Calculated properties

With r²SCAN+rVV10, we obtain for a surface Ni atom (bonded to 4 Si, and to Cl of the adsorbate; 0.2 Å above the adsorbate-free surface's top heavy atom) beside reacted WCl6 (split into Cl4W (on Ni and Si) and 2 × Cl (on Si)) on bare NiSi(010), in the setting Pnma, whose b is the shortest axis (coverage 0.89 per nm²) (remark: the thin slab distorts; the surface is metastable, as it has a lower form; other products may be lower) a smallest bond length d(Ni–Si) of 2.25 angstrom, a Ni-Si bond length (max) of 2.37 angstrom and a length of the Ni-Cl bond to the adsorbed species of 2.30 angstrom.